Simulation summary

Task: estimate the HSE06-D3(BJ)//r2SCAN+rVV10 result for the etch step (*Si)3SiF + CF3(g) → (*Si)2SiF(CF3) + *Si• (CF3• breaking the Si-Si back bond) on Si(111), with one F on each top Si atom (1.15 nm² cell) (remark: this method missed its lab check on barriers; semilocal DFT tends to lower or remove radicals' barriers).
Answer: activation barrier (from the adsorbed state) 0.90 eV, transition-state energy (relative to the separated reactants) 0.78 eV and overall barrier (largest rise from any state to a later one) 0.90 eV

Task: estimate the ωB97M-V//r2SCAN+rVV10 with a CCSD(T) cluster correction result for the etch step (*O)Si(CH3)3 + HF(g) + HF(g) → *OH + HF(g) + SiF(CH3)3(g) (HF breaking the last Si-O back bond, with a second HF as the proton's relay) on α-cristobalite SiO2(101) with 2.4 OSiMe3 and 2.4 OH per nm² (1.63 nm² cell) (remark: r2SCAN+rVV10 missed its lab check on barriers; a higher saddle may lie on the way).
Answer: activation barrier (from the adsorbed state) 1.64 eV, transition-state energy (relative to the separated reactants) 0.47 eV and reverse barrier (from the adsorbed products) 1.52 eV